First-principles data

At the rev-vdW-DF2 level, atomic O on the stepped Ru(10-15) surface (O areal density 1.0 nm⁻², minimum-energy site) shows a height of O above the clean surface's top atoms of 1.29 Å, a distance from O to the nearest Ru of 1.89 Å and a Bader charge of O of -0.80 e.
At the rev-vdW-DF2 level, atomic O on the Si-terminated tetragonal MoSi2(112) surface (O areal density 1.2 nm⁻², minimum-energy site) shows a height of O above the clean surface's top atoms of 0.82 Å, a distance from O to the nearest Si of 1.72 Å and a Bader charge of O of -1.58 e.
At the rev-vdW-DF2 level, atomic O on the ferromagnetic Co(0001) surface (O areal density 2.1 nm⁻², minimum-energy site) shows a height of O above the clean surface's top atoms of 1.19 Å, a distance from O to the nearest Co of 1.85 Å, a Bader charge of O of -0.88 e and a change in the slab's magnetic moment of 0.1 μB.
At the rev-vdW-DF2 level, interstitially dissolved O in the subsurface region of Al3Sc(111) terminated by Al and Sc (4 O adatoms per cell (4.6 nm⁻²), the most weakly bound one moved to its preferred site between 2.15 and 4.3 Å deep while the rest remain adsorbed) shows a height of O above the clean surface's top atoms of -3.15 Å, a distance from O to the nearest Al of 1.86 Å, a distance from O to the nearest Sc of 2.13 Å, a distance from O to the nearest other O of the layer of 5.01 Å and a Bader charge of O of -1.79 e.
At the rev-vdW-DF2 level, atomic O on the Al-terminated γ-TiAl(110) surface (indices of the four-atom cell, the most weakly bound atom of an adsorbed layer of 4.4 O atoms/nm² (3 per cell), with the others left on the surface, most stable site) shows a height of O above the clean surface's top atoms of 0.62 Å, a distance from O to the nearest Al of 1.77 Å, a distance from O to the nearest Ti of 2.13 Å, a distance from O to the nearest other O of the layer of 2.99 Å and a Bader charge of O of -1.61 e.
According to rev-vdW-DF2, the saddle point for O migration into the Al(111) surface (O coverage 2.0 atoms/nm², between the most stable surface site and the most stable subsurface site up to 2.15 Å deep) has a height of O above the clean surface's top atoms of -1.03 Å, a distance from O to the nearest Al of 1.84 Å and a Bader charge of O of -1.87 e.
At the rev-vdW-DF2 level, a single O-for-Nb substitution 3.3 Å under the terminating Si plane of NbSi2(10-12) (O displaced from the lattice site after relaxation) shows a height of O above the clean surface's top atoms of -2.15 Å, a displacement of O from the lattice site of 1.48 Å, a distance from O to the nearest Si of 1.77 Å, a Bader charge of O of -1.68 e and a largest displacement of a host atom of 0.35 Å.
According to rev-vdW-DF2, the transition state for diffusion of O into the Cu(100) surface (1.7 O atoms/nm², between its most stable site up to 2.15 Å deep and that 2.15 to 4.3 Å deep) has a height of O above the clean surface's top atoms of -2.21 Å, a distance from O to the nearest Cu of 1.87 Å and a Bader charge of O of -1.03 e.
According to rev-vdW-DF2, one O solute atom at a top-plane substitutional site of the Rh(211) stepped surface (O displaced from the lattice site after relaxation) has a height of O above the clean surface's top atoms of 0.88 Å, a displacement of O from the lattice site of 2.13 Å, a distance from O to the nearest Rh of 1.87 Å, a Bader charge of O of -0.70 e and a largest displacement of a host atom of 0.13 Å.
At the rev-vdW-DF2 level, an interstitial O atom beneath the Mo3Si(110) surface with Si termination (O coverage 4.4 atoms/nm² (3 per cell), most weakly bound atom at its most stable subsurface site within 2.15 Å of the surface, the rest staying adsorbed) (remark: a host atom moved far off its site) shows a height of O above the clean surface's top atoms of -0.41 Å, a distance from O to the nearest Si of 1.77 Å, a distance from O to the nearest Mo of 2.10 Å, a distance from O to the nearest other O of the layer of 2.55 Å and a Bader charge of O of -1.37 e.
According to rev-vdW-DF2, subsurface interstitial O under the Al/Ni-terminated NiAl(110) surface (1.4 O atoms/nm², most stable site 2.15 to 4.3 Å deep) has a height of O above the clean surface's top atoms of -2.38 Å, a distance from O to the nearest Al of 1.86 Å, a distance from O to the nearest Ni of 1.93 Å and a Bader charge of O of -1.59 e.
According to rev-vdW-DF2, the O penetration TS at CoSi(100) (Co/Si-terminated) (O coverage 1.3 atoms/nm², between the most stable surface site and the most stable subsurface site up to 2.15 Å deep) has a height of O above the clean surface's top atoms of -0.53 Å, a distance from O to the nearest Si of 1.66 Å, a distance from O to the nearest Co of 1.85 Å and a Bader charge of O of -1.40 e.